First-principles data

compound & system & method & remark & +1/0 trap level above the GaAs valence band edge [eV] \\
\hline
an O vacancy near the interface of HfO2 on GaAs(110) & 5.4 Å into the amorphous HfO2 from interface 1, the upper (110) face of GaAs against HfO2, at a site bonded to 3 Hf & HISS & one site in one model; a metastable level in HSE06; the same calculation in HSE06 missed its lab check & 1.18 \\